## LaI (P63/mmc)
r²SCAN results
rise of the phonon-limited resistivity with temperature at 300 K in r2SCAN: 0.34 % per K